DFT results

crystal; symmetry; theory; ⟨V_Bader⟩(Er) [Å^3]; ⟨V_Bader⟩(Fe) [Å^3]; ⟨V_Bader⟩(Ge) [Å^3]
Fe₄Er₃Ge₄; Immm; DFT (r2SCAN); 15.5; 14.3; 21.5